{"compound": "Hf3RhIrCuAl3", "space_group": "P-6, hexagonal", "method": "r2SCAN", "bulk modulus [GPa]": 164}
{"compound": "CaIr2Si", "space_group": "I41/amd, tetragonal", "method": "r2SCAN", "bulk modulus [GPa]": 158}